DFT results

MACE-MPA-0 (machine-learned potential) predicts that Al3Co2Ni [P4/mmm] has a formation energy per atom of -0.62 eV per atom. DFT-r2SCAN predicts that Ba2CdSrTe4 [Imma] (Imma-ordered, unlike-pair fraction 62%) has a formation energy per atom of -1.59 eV per atom. PET-OMAD-S (machine-learned potential) gives ordered Cd0.5Hg1.5PbSiP4 [C2] a formation energy per atom of 0.07 eV per atom. rev-vdW-DF2 gives Sn2MgO3 [Pmn21] a formation energy per atom of -1.71 eV per atom. DFT-PBEsol predicts that CoHf6Te2 [P-62m] has a formation energy per atom of -0.51 eV per atom. MS2 predicts that GeTi [Cmmm] (remark: doubtful: it includes the strain energy of another functional's geometry) has a formation energy per atom of -0.56 eV per atom. PET-OMat-S (machine-learned potential) predicts that Ag12In3Sn [P4/mmm] has a formation energy per atom of -0.04 eV per atom. DFT-HSE06 predicts that Sc3HfZn4 [P4/mmm] has a formation energy per atom of -0.34 eV per atom. DFT-HSE06 predicts that RuCu2Al4 [Cmmm] has a formation energy per atom of -0.47 eV per atom. DFT-r2SCAN gives ordered In0.75Al0.25P0.75As0.25 [Pm] a formation energy per atom of -0.44 eV per atom. PET-OMat-S (machine-learned potential) predicts that Ge4La2MnNi3 [P-4m2] has a formation energy per atom of -0.65 eV per atom. mBEEF gives ordered Hf0.25Zr0.5Ti0.25N [C2] (remark: doubtful: it includes the strain energy of another functional's geometry) a formation energy per atom of -1.81 eV per atom. DFT-PBEsol predicts that Cu2GaMnSe4 [I-42m] has a formation energy per atom of -0.35 eV per atom. DFT-PBEsol gives cubic BAs [F-43m] a formation energy per atom of -0.04 eV per atom. revTPSS predicts that O6PbSn2Sr [P4/nbm] (remark: doubtful: it includes the strain energy of another functional's geometry) has a formation energy per atom of -1.95 eV per atom. DFT-PBEsol gives B2NpSi [R-3m] a formation energy per atom of 0.41 eV per atom. DFT-PBEsol predicts that S4Sc3 [Cmmm] has a formation energy per atom of -2.02 eV per atom. DFT-HSE06 gives CV2 [P-3m1] a formation energy per atom of -0.65 eV per atom. In the lab, CV2 (phase not stated) shows a formation enthalpy of -147.4 kJ/mol. GAM predicts that Cu2CaGeTe4 [Ama2] (remark: doubtful: it includes the strain energy of another functional's geometry) has a formation energy per atom of -0.07 eV per atom. AM05 predicts that Au2Bi2SbSn [Cm] (remark: doubtful: it includes the strain energy of another functional's geometry) has a formation energy per atom of -0.05 eV per atom. DFT-PBEsol gives Al2CdMn [I4/mmm] a formation energy per atom of 0.01 eV per atom. DFT-HSE06 gives CdCu4Y [F-43m] a formation energy per atom of -0.27 eV per atom. DFT-PBEsol predicts that BaFeO6S [P312] has a formation energy per atom of -1.70 eV per atom. DFT-r2SCAN gives CsLi2O4RbSn [P-1] a formation energy per atom of -1.86 eV per atom.